DFT results

Calculations on an O atom (bonded to 1 In, 1 Ga and 2 Zn; 3.94 Å from the defect) at two interstitial H from a split H2 (charge 0; as one H on metal and a hydroxyl; the metals nearest to either H are Zn at 1.6 Å, In at 2.7 Å, In at 2.8 Å, Zn at 2.8 Å and In at 3.1 Å) in amorphous 2:1:2 indium-gallium-zinc oxide with LAK on r2SCAN geometries (remark: such values missed their lab check; a learned potential made the glass; the sign means little, as η is near 1) yield an oxygen-17 quadrupolar coupling C_Q of 2.68 MHz. Calculations on an O atom (bonded to 2 In and 1 Ga; 2.64 Å from the defect) at interstitial H (charge -1; as H on metal; nearest metals In at 2.0 Å, In at 2.0 Å, Ga at 2.6 Å, Zn at 3.2 Å and In at 3.3 Å) in amorphous 2:3:1 indium-gallium-zinc oxide with HSE06 on r2SCAN geometries (remark: such values missed their lab check; a learned potential made the glass; usually not the lowest form at this charge) yield an oxygen-17 quadrupolar coupling C_Q of 4.91 MHz. Calculations on an O atom (bonded to 4 In; 3.68 Å from the defect) at an O vacancy (charge 0; the missing O was bonded to 3 In; nearest metals In at 1.6 Å, In at 2.0 Å, In at 2.4 Å, Zn at 3.1 Å and In at 3.5 Å) in amorphous InZnO_x (In/Zn = 2/1) with LAK on r2SCAN geometries (remark: such values missed their lab check; a learned potential made the glass) yield an oxygen-17 quadrupolar coupling C_Q of -1.38 MHz. With LAK on r2SCAN geometries, we obtain for an O atom (bonded to 3 In and 1 Zn at 2.02 to 2.16 Å) in amorphous 10:1:1 indium-gallium-zinc oxide (quenched sample no. 6, free of defects) (remark: such values missed their lab check; a learned potential made the glass; the sign means little, as η is near 1) an oxygen-17 quadrupolar coupling C_Q of -1.16 MHz. With HSE06 on r2SCAN geometries, we obtain for an O atom (bonded to 3 In and 1 Ga; 3.20 Å from the defect) at an O vacancy (charge 0; the missing O was bonded to 2 In and 1 Ga; nearest metals Ga at 1.6 Å, In at 1.9 Å, In at 2.6 Å, Ga at 3.1 Å and In at 3.6 Å) in amorphous InGaO_x (In/Ga = 2/1) (remark: such values missed their lab check; a learned potential made the glass) an oxygen-17 quadrupolar coupling C_Q of 2.69 MHz. Calculations on an O atom (bonded to 4 Zn at 1.96 to 1.99 Å) in amorphous In-Ga-Zn oxide (In:Ga:Zn = 1:3:6) (defect-free, quenched sample 6) with LAK on r2SCAN geometries (remark: such values missed their lab check; a learned potential made the glass; the sign means little, as η is near 1) yield an oxygen-17 quadrupolar coupling C_Q of -1.74 MHz. With r²SCAN, we obtain for an O atom (of a hydroxyl; neighbours Ga at 1.87 Å (which has 4 O), Ga at 1.89 Å (5 O); H at 1.016 Å; 1.02 Å from the defect) at interstitial H (charge +1; as a hydroxyl; nearest metals Ga at 2.3 Å, Ga at 2.6 Å, In at 2.7 Å, Ga at 2.8 Å and In at 3.0 Å) in amorphous 1:2:1 indium-gallium-zinc oxide (remark: such values missed their lab check; a learned potential made the glass) an oxygen-17 quadrupolar coupling C_Q of 6.29 MHz and an EFG asymmetry parameter η of 0.56. Calculations on an O atom (bonded to 1 Ga and 3 Zn at 1.83 to 2.31 Å) in amorphous Ga-Zn oxide (Ga:Zn = 1:1) (defect-free, quenched sample 3) with r2SCAN with semicore states (remark: such values missed their lab check; a learned potential made the glass) yield an oxygen-17 quadrupolar coupling C_Q of -3.70 MHz. Calculations on an O atom (bonded to 2 In and 2 Ga; to 1 In and 2 Ga without the defect; 2.27 Å from the defect) at an O vacancy with one H 3.2 Å away (charge -1; as H on metal; the missing O was bonded to 1 In and 2 Ga; the metals nearest to the vacant site are In at 1.7 Å, Ga at 1.7 Å, Ga at 2.2 Å, Ga at 2.6 Å and Ga at 3.5 Å) in amorphous InGaO_x (In/Ga = 1/1) with HSE06 on r2SCAN geometries (remark: such values missed their lab check; a learned potential made the glass; metals trap two of the electrons, and in HSE06 such forms are almost never as stable as charge +1; includes a lasting rearrangement of the glass) yield an oxygen-17 quadrupolar coupling C_Q of -2.22 MHz. Calculations on an O atom (bonded to 2 Ga and 2 Zn at 1.82 to 2.31 Å) in amorphous 1:4:1 indium-gallium-zinc oxide (quenched sample no. 3, free of defects) with LAK on r2SCAN geometries (remark: such values missed their lab check; a learned potential made the glass; the sign means little, as η is near 1) yield an oxygen-17 quadrupolar coupling C_Q of -4.14 MHz. With LAK on r2SCAN geometries, we obtain for an O atom (bonded to 3 Ga at 1.80 to 2.01 Å) (the higher in coupling of 2 such) in amorphous Ga-Zn oxide (Ga:Zn = 5:1) (defect-free, quenched sample 6) (remark: such values missed their lab check; a learned potential made the glass) an oxygen-17 quadrupolar coupling C_Q of 5.33 MHz. With LAK on r2SCAN geometries, we obtain for an O atom (bonded to 1 In and 2 Zn; 3.27 Å from the defect) at an O vacancy holding one H (charge +1; as H on metal; the missing O was bonded to 4 Zn; nearest metals Zn at 1.9 Å, Zn at 2.0 Å, Zn at 2.1 Å, Zn at 2.7 Å and Zn at 3.4 Å) in amorphous In-Zn oxide (In:Zn = 1:3) (remark: such values missed their lab check; a learned potential made the glass) an oxygen-17 quadrupolar coupling C_Q of 3.45 MHz. Calculations on an O atom (bonded to 2 In and 1 Ga; to 3 In and 1 Ga without the defect; 3.05 Å from the defect) at an O vacancy (charge +2; the missing O was bonded to 3 In; nearest metals In at 2.0 Å, In at 2.3 Å, In at 2.4 Å, Ga at 3.1 Å and Ga at 3.4 Å) in amorphous 3:2:1 indium-gallium-zinc oxide with HSE06 on r2SCAN geometries (remark: such values missed their lab check; a learned potential made the glass; the sign means little, as η is near 1) yield an oxygen-17 quadrupolar coupling C_Q of 3.14 MHz. Calculations on an O atom (bonded to 3 In and 1 Ga; to 2 In and 1 Ga without the defect; 2.52 Å from the defect) at interstitial H (charge -1; as H on metal; nearest metals In at 1.9 Å, In at 2.0 Å, Ga at 2.7 Å, In at 3.2 Å and In at 3.2 Å) in amorphous InGaO_x (In/Ga = 3/1) with HSE06 on r2SCAN geometries (remark: such values missed their lab check; a learned potential made the glass; usually not the lowest form at this charge; includes a lasting rearrangement of the glass) yield an oxygen-17 quadrupolar coupling C_Q of -1.44 MHz. With r²SCAN, we obtain for an O atom (bonded to 1 In, 1 Ga and 1 Zn; 3.88 Å from the defect) at interstitial H (charge -1; as a hydroxyl; nearest metals Ga at 2.3 Å, In at 2.6 Å, In at 2.8 Å, In at 2.8 Å and Ga at 3.0 Å) in amorphous 3:1:2 indium-gallium-zinc oxide (remark: such values missed their lab check; a learned potential made the glass; it may ionize in a larger cell; metals trap two of the electrons, and in HSE06 such forms are almost never as stable as charge +1) an oxygen-17 quadrupolar coupling C_Q of 4.78 MHz and an EFG asymmetry parameter η of 0.22. Calculations on an O atom (bonded to 2 In and 1 Ga at 1.84 to 2.28 Å) in amorphous In-Ga oxide (In:Ga = 1:2) (defect-free, quenched sample 6) with r2SCAN with semicore states (remark: such values missed their lab check; a learned potential made the glass) yield an oxygen-17 quadrupolar coupling C_Q of 4.92 MHz. With HSE06 on r2SCAN geometries, we obtain for an O atom (bonded to 1 In, 1 Ga and 1 Zn; 2.73 Å from the defect) at an O vacancy (charge 0; the missing O was bonded to 1 Ga and 3 Zn; nearest metals Ga at 1.4 Å, Zn at 1.7 Å, Zn at 1.7 Å, Zn at 2.3 Å and Zn at 3.3 Å) in amorphous 1:1:2 indium-gallium-zinc oxide (remark: such values missed their lab check; a learned potential made the glass) an oxygen-17 quadrupolar coupling C_Q of 4.56 MHz. Calculations on an O atom (bonded to 4 Zn at 1.96 to 2.16 Å) in amorphous InZnO_x (In/Zn = 1/5) (quenched sample no. 4, free of defects) with r2SCAN with semicore states (remark: such values missed their lab check; a learned potential made the glass) yield an oxygen-17 quadrupolar coupling C_Q of 2.27 MHz. Calculations on an O atom (bonded to 2 In, 1 Ga and 1 Zn; 3.04 Å from the defect) at an O vacancy holding two H (charge 0; as one H on metal and a hydroxyl; the missing O was bonded to 2 In and 1 Ga; nearest metals Ga at 1.9 Å, In at 2.3 Å, In at 2.5 Å, Zn at 3.2 Å and Zn at 3.8 Å) in amorphous 5:1:6 indium-gallium-zinc oxide with LAK on r2SCAN geometries (remark: such values missed their lab check; a learned potential made the glass; it may ionize in a larger cell) yield an oxygen-17 quadrupolar coupling C_Q of 2.38 MHz. Calculations on an O atom (bonded to 1 In and 3 Zn; 3.68 Å from the defect) at interstitial H (charge -1; as H on metal; nearest metals Zn at 1.7 Å, Zn at 1.7 Å, Zn at 2.6 Å, Zn at 2.7 Å and Zn at 2.9 Å) in amorphous InZnO_x (In/Zn = 1/2) with r²SCAN (remark: such values missed their lab check; a learned potential made the glass; usually not the lowest form at this charge; includes a lasting rearrangement of the glass) yield an oxygen-17 quadrupolar coupling C_Q of -1.11 MHz and an EFG asymmetry parameter η of 0.41. With r²SCAN, we obtain for an O atom (bonded to 3 Ga; 2.37 Å from the defect) at an O vacancy holding one H (charge -1; as H on metal; the missing O was bonded to 3 Ga; nearest metals Ga at 1.5 Å, Ga at 1.7 Å, Ga at 2.0 Å, Ga at 3.1 Å and Ga at 3.3 Å) in am-Ga$_{2}$O$_{3}$ (remark: such values missed their lab check; a learned potential made the glass; metals trap two of the electrons) an oxygen-17 quadrupolar coupling C_Q of 5.78 MHz and an EFG asymmetry parameter η of 0.18. With HSE06 on r2SCAN geometries, we obtain for an O atom (bonded to 2 Ga and 2 Zn; 2.71 Å from the defect) at interstitial H (charge -1; as H on metal; nearest metals Ga at 1.6 Å, Zn at 2.5 Å, Zn at 3.0 Å, Zn at 3.1 Å and Zn at 3.2 Å) in amorphous GaZnO_x (Ga/Zn = 2/1) (remark: such values missed their lab check; a learned potential made the glass; usually not the lowest form at this charge) an oxygen-17 quadrupolar coupling C_Q of 2.78 MHz. With HSE06 on r2SCAN geometries, we obtain for an O atom (bonded to 3 Ga; 3.32 Å from the defect) at interstitial H (charge -1; as H on metal; nearest metals Ga at 1.6 Å, In at 2.3 Å, Ga at 3.0 Å, In at 3.1 Å and Ga at 3.2 Å) in amorphous InGaO_x (In/Ga = 1/5) (remark: such values missed their lab check; a learned potential made the glass; usually not the lowest form at this charge) an oxygen-17 quadrupolar coupling C_Q of 4.89 MHz. Calculations on an O atom (bonded to 3 In and 1 Ga; 3.12 Å from the defect) at an O vacancy with one H 2.6 Å away (charge -1; as H on metal; the missing O was bonded to 3 In and 1 Zn; the metals nearest to the vacant site are Ga at 1.7 Å, In at 1.7 Å, In at 2.5 Å, In at 2.9 Å and Zn at 3.2 Å) in amorphous 4:1:1 indium-gallium-zinc oxide with HSE06 on r2SCAN geometries (remark: such values missed their lab check; a learned potential made the glass; metals trap two of the electrons, and in HSE06 such forms are almost never as stable as charge +1; the sign means little, as η is near 1) yield an oxygen-17 quadrupolar coupling C_Q of 2.68 MHz. With HSE06 on r2SCAN geometries, we obtain for an O atom (bonded to 1 Ga and 3 Zn; 2.76 Å from the defect) at an O vacancy with one H 3.9 Å away (charge -1; as H on metal; the missing O was bonded to 1 Ga and 3 Zn; the metals nearest to the vacant site are Zn at 1.5 Å, Zn at 1.6 Å, Zn at 1.8 Å, Zn at 2.0 Å and Zn at 3.3 Å) in amorphous GaZnO_x (Ga/Zn = 1/2) (remark: such values missed their lab check; a learned potential made the glass; metals trap two of the electrons, and in HSE06 such forms are almost never as stable as charge +1) an oxygen-17 quadrupolar coupling C_Q of -2.07 MHz. With LAK on r2SCAN geometries, we obtain for an O atom (bonded to 3 In and 1 Zn; 2.56 Å from the defect) at an O vacancy holding two H (charge 0; as two H on metals; the missing O was bonded to 3 In; nearest metals In at 2.0 Å, In at 2.1 Å, In at 2.2 Å, In at 3.3 Å and Zn at 3.3 Å) in amorphous InZnO_x (In/Zn = 5/1) (remark: such values missed their lab check; a learned potential made the glass) an oxygen-17 quadrupolar coupling C_Q of -1.91 MHz. With r2SCAN with semicore states, we obtain for an O atom (bonded to 1 Ga and 3 Zn at 1.86 to 2.09 Å) in amorphous Ga-Zn oxide (Ga:Zn = 1:5) (defect-free, quenched sample 6) (remark: such values missed their lab check; a learned potential made the glass; the sign means little, as η is near 1) an oxygen-17 quadrupolar coupling C_Q of -1.97 MHz. Calculations on an O atom (bonded to 2 In, 1 Ga and 1 Zn; 2.60 Å from the defect) at an O vacancy holding one H (charge -1; as H on metal; the missing O was bonded to 1 In, 1 Ga and 1 Zn; nearest metals Ga at 1.5 Å, In at 1.8 Å, Zn at 2.1 Å, In at 3.6 Å and In at 3.6 Å) in amorphous In-Ga-Zn oxide (In:Ga:Zn = 2:1:1) with LAK on r2SCAN geometries (remark: such values missed their lab check; a learned potential made the glass; it may ionize in a larger cell; metals trap two of the electrons, and in HSE06 such forms are almost never as stable as charge +1) yield an oxygen-17 quadrupolar coupling C_Q of 3.21 MHz. With HSE06 on r2SCAN geometries, we obtain for an O atom (bonded to 2 In, 1 Ga and 1 Zn; 3.47 Å from the defect) at an O vacancy (charge +2; the missing O was bonded to 3 In and 1 Zn; nearest metals In at 2.2 Å, In at 2.4 Å, Zn at 2.7 Å, In at 2.7 Å and Zn at 2.9 Å) in amorphous 3:1:1 indium-gallium-zinc oxide (remark: such values missed their lab check; a learned potential made the glass; the sign means little, as η is near 1) an oxygen-17 quadrupolar coupling C_Q of -2.12 MHz. Calculations on an O atom (bonded to 2 In and 1 Zn; 3.50 Å from the defect) at an O vacancy holding two H (charge +2; as one H on metal and a hydroxyl; the missing O was bonded to 3 In; nearest metals In at 1.9 Å, In at 2.3 Å, In at 2.7 Å, Zn at 3.3 Å and Zn at 3.4 Å) in amorphous InZnO_x (In/Zn = 1/1) with LAK on r2SCAN geometries (remark: such values missed their lab check; a learned potential made the glass; includes a lasting rearrangement of the glass) yield an oxygen-17 quadrupolar coupling C_Q of 4.89 MHz.